tetragonal CaLa5S8 (I-4), neutral missing sulfur atom (site 1 of 2), 28-atom supercell by r2SCAN → mean outward NN displacement Δr around the defect -0.005 Å, max. displacement of host atoms 0.155 Å
MgCdZnSe3 (P3m1), neutral Cd-on-Zn antisite (site 2 of 2), 48-atom cell by r2SCAN → mean outward NN displacement Δr around the defect 0.140 Å, max. displacement of host atoms 0.172 Å
Sc2HfRu3 (P4/mmm), neutral Sc vacancy, 24-atom cell by r2SCAN → mean outward NN displacement Δr around the defect -0.028 Å, max. displacement of host atoms 0.077 Å
triclinic Ta3NbC (P-1), neutral missing tantalum atom (site 2 of 3), 30-atom supercell by r2SCAN → mean outward NN displacement Δr around the defect 0.025 Å, max. displacement of host atoms 0.162 Å
orthorhombic ordered Ta0.25Nb0.75As0.125P0.875 (Amm2), neutral missing niobium atom (site 4 of 4), 32-atom supercell by r2SCAN → mean outward NN displacement Δr around the defect -0.040 Å, max. displacement of host atoms 0.117 Å
monoclinic Co2PtCu12Al (C2/m), neutral aluminum antisite on the copper site (next to 1 Al, 3 Co and 8 Cu), 32-atom supercell by PBEsol → mean outward NN displacement Δr around the defect 0.015 Å, max. displacement of host atoms 0.076 Å
strontium hexaferrite (SrM), neutral missing iron atom (site 1 of 5), 64-atom supercell by r2SCAN → mean outward NN displacement Δr around the defect 0.098 Å, max. displacement of host atoms 0.213 Å
monoclinic In3Ga3AsSb5 (Cm), neutral arsenic antisite on the gallium site (next to 1 As and 3 Sb), 36-atom supercell by r2SCAN → mean outward NN displacement Δr around the defect 0.111 Å, max. displacement of host atoms 0.193 Å